Simulation summary

1. MoPt6Zn (space group P4/mmm): DFT (r2SCAN) Mo-site μ_spin magnitude (incl. SOC) 0.52 Bohr magnetons
2. Mg2PdSi (space group #160): DFT (r2SCAN) calculated Eg 0.0 eV
3. V3(PO4)4 (space group #15): r2SCAN+U+rVV10 mean Bader charge on vanadium atoms 2.28 e, mean Bader charge on phosphorus atoms 3.86 e, mean Bader charge on oxygen atoms -1.39 e
4. HgIn2Te2 (space group #11): r2SCAN+rVV10 Fermi-level density of states g(EF) in the presence of SOC 0.35 per eV per atom
5. Na4LiBr5 (space group C2/m): hybrid DFT (HSE06) calculated minimum direct energy gap 5.58 eV, calculated band-gap energy (incl. SOC) 5.40 eV, calculated Eg^dir (with SOC) 5.40 eV
6. HfMoN (space group #129): DFT (r2SCAN) imaginary dielectric function ε2 (interband only) at 0.5 eV 22, imaginary dielectric function ε2 (interband only) at 0.75 eV 15, imaginary dielectric function ε2 (interband only) at 1 eV 9.2, imaginary dielectric function ε2 (interband only) at 1.25 eV 15, imaginary dielectric function ε2 (interband only) at 1.5 eV 17, imaginary dielectric function ε2 (interband only) at 2 eV 13
7. Cs2PbYbCl6 (space group #225): r2SCAN+rVV10 highest Cl NQR frequency 5.00 MHz
8. Dy4CoCd (space group #216): DFT (r2SCAN) mean Dy Bader volume 22.6 Å^3, mean Co Bader volume 26.4 Å^3, mean Cd Bader volume 30.7 Å^3
9. Cs3Mn2Br2Cl5 (space group I4/mmm): r2SCAN+U+rVV10 formation energy from the elements -1.9 eV per atom
10. Ba3Au (space group #62): DFT (r2SCAN) net magnetization 0.1 μ_B/atom
11. YAuSnTe3 (space group #11): r2SCAN+rVV10 shifted to the HSE06 gap calculated onset energy in excess of the band gap Eg 0.25 eV, direct optical absorption onset E_onset at 10 μm⁻¹ 1.80 eV, direct contribution to the absorption coefficient at 589 nm 20 per μm, ideal solar cell efficiency for a 0.5 μm thick absorber with direct absorption only 23.5 %
12. PdCrGeO6 (space group #102): DFT (r2SCAN) net magnetization 0.0 μ_B/atom
13. Na2AgNdI6 (space group #146): r2SCAN+rVV10 density of states effective mass for electrons 4.4 m_0, effective density of states in the conduction band at 300 K 2.3e+20 per cm³, CB1–CB2 separation 0.16 eV, hole effective mass mh* 1.4 m_0, density of states effective mass of holes 3.0 m_0, effective DOS Nv (T = 300 K) 1.3e+20 per cm³
14. Ru2GeAs (space group #26): DFT (r2SCAN) mean Bader charge on ruthenium atoms -0.12 e, mean Bader charge on germanium atoms 0.31 e, mean Bader charge on arsenic atoms -0.07 e
15. ordered Ta0.5Nb0.5B2 (space group #71): DFT (r2SCAN) C_abs/V of a small sphere in water (400–700 nm) 19 μm²/μm³, C_abs/V of a small sphere in water (700–1350 nm) 2.5 μm²/μm³
16. CuV2S4 (space group #227): r2SCAN + spin-orbit coupling orbital moment per Cu atom (M ∥ a) 0.011 Bohr magnetons, orbital moment per V atom (M ∥ a) -0.031 Bohr magnetons